First-principles data

rev-vdW-DF2 gives an ordered monolayer of the phosphonic acid C4H11O3P (R-PO(OH)2 → RPO3H* + H*, R = butyl, H* on a surface anion) on bare rutile GeO<sub>2</sub>(110) (surface density 3.74 molecules per nm², 2 in each cell) (remark: sensitive to the slab's thickness; a proton has passed between the heads, so the equation gives their average form) a number of gauche defects in the tails of 0 per cell, an average number of bonds formed with the substrate of 1.5 per molecule and a mean bond length between adsorbate O and surface Ge of 1.93 Å.

rev-vdW-DF2 gives an ordered monolayer of the carboxylic acid C5H10O2 (R-COOH → RCOO* + H*, R = butyl, H* on a surface anion) on bare GaN(10-10) (4.06 molecules per nm², 2 per cell) a number of gauche defects in the tails of 0 per cell, an average number of bonds formed with the substrate of 1.5 per molecule and a mean bond length between adsorbate O and surface Ga of 1.96 Å.

rev-vdW-DF2 predicts that an ordered monolayer of the sulfonic acid C4H10O3S (R-SO3H → RSO3* + ½ H2, R = butyl) on adsorbate-free Ir(111) surface (surface density 3.93 molecules per nm², 1 in each cell) has a number of gauche defects in the tails of 0 per cell, an average number of bonds formed with the substrate of 2 per molecule and a mean bond length between adsorbate O and surface Ir of 2.13 Å.

rev-vdW-DF2 gives an ordered monolayer of the carboxylic acid C12H25NO2 (R-COOH → RCOO* + H*, R = 11-aminoundecyl, H* on a surface anion) on pristine (0001) face of the α polymorph of Al<sub>2</sub>O<sub>3</sub> (surface density 5.11 molecules per nm², 1 in each cell) a number of gauche defects in the tails of 0 per cell, an average number of bonds formed with the substrate of 1 per molecule and a bond distance between the adsorbate O and the surface Al of 1.79 Å.

rev-vdW-DF2 gives an ordered monolayer of the alkyne C10H18 (R-C≡CH → RCC* + ½ H2, R = octyl) on adsorbate-free Pt(111) surface (surface density 5 molecules per nm², 1 in each cell) a number of gauche defects in the tails of 0 per cell, an average number of bonds formed with the substrate of 5 per molecule and a mean bond length between adsorbate C and surface Pt of 2.07 Å.

rev-vdW-DF2 gives an ordered monolayer of the phosphonic acid C10H6F17O3P (R-PO(OH)2 → RPO3H* + H*, R = 1H,1H,2H,2H-perfluorodecyl, H* on a surface anion) on bare tetragonal SrTiO3(001), TiO2-ended (surface density 3.3 molecules per nm², 1 in each cell) a number of gauche defects in the tails of 0 per cell, an average number of bonds formed with the substrate of 2 per molecule and a mean bond length between adsorbate O and surface Ti of 2.00 Å.

rev-vdW-DF2 predicts that an ordered monolayer of the thiol C8H18S (R-SH → RS* + ½ H2, R = octyl) on unfunctionalized ZrN(100) (surface density 3.82 molecules per nm², 2 in each cell) has a number of gauche defects in the tails of 0 per cell, an average number of bonds formed with the substrate of 2 per molecule and a mean bond length between adsorbate S and surface Zr of 2.74 Å.

rev-vdW-DF2 gives an ordered monolayer of the alcohol C10H5F17O (R-OH → RO* + H*, R = 1H,1H,2H,2H-perfluorodecyl, H* on a surface anion) on unpassivated (10-10) face of wurtzite ZnO (surface density 2.39 molecules per nm², 2 in each cell) (remark: protons moved, so the layer isn't quite the equation's product) a number of gauche defects in the tails of 0 per cell, an average number of bonds formed with the substrate of 1.5 per molecule and a mean bond length between adsorbate O and surface Zn of 2.04 Å.

rev-vdW-DF2 predicts that an ordered monolayer of the alcohol C12H26O (R-OH → RO* + H*, R = dodecyl, H* on a surface anion) on unfunctionalized MgO(100) (surface density 4.55 molecules per nm², 2 in each cell) (remark: protons moved, so the layer isn't quite the equation's product) has a number of gauche defects in the tails of 0 per cell, an average number of bonds formed with the substrate of 1 per molecule and a mean bond length between adsorbate O and surface Mg of 2.08 Å.

rev-vdW-DF2 gives an ordered monolayer of the sulfonic acid C12H26O3S (R-SO3H → RSO3* + H*, R = dodecyl, H* on a surface anion) on bare β-Ga2O3(010) (2.91 molecules per nm², 2 per cell) a number of gauche defects in the tails of 0 per cell, an average number of bonds formed with the substrate of 1.5 per molecule and a mean bond length between adsorbate O and surface Ga of 1.92 Å.

rev-vdW-DF2 gives an ordered monolayer of the carboxylic acid C7H5F9O2 (R-COOH → RCOO* + ½ H2, R = 1H,1H,2H,2H-perfluorohexyl) on unfunctionalized NiAl(110) (surface density 3.46 molecules per nm², 2 in each cell) a number of gauche defects in the tails of 0 per cell, an average number of bonds formed with the substrate of 2 per molecule and a mean bond length between adsorbate O and surface Al of 1.90 Å.

rev-vdW-DF2 gives an ordered monolayer of the thiol C12H26S (R-SH → RS* + ½ H2, R = dodecyl) on bare Nb(110) (3.72 molecules per nm², 2 per cell) a number of gauche defects in the tails of 0 per cell, an average number of bonds formed with the substrate of 4 per molecule and a mean bond length between adsorbate S and surface Nb of 2.60 Å.

rev-vdW-DF2 gives an ordered monolayer of the thiol C11H22S (R-SH → RS* + ½ H2, R = undec-10-enyl) on unfunctionalized TiN(100) (surface density 3.74 molecules per nm², 1 in each cell) a number of gauche defects in the tails of 0 per cell, an average number of bonds formed with the substrate of 2 per molecule and a mean bond length between adsorbate S and surface Ti of 2.63 Å.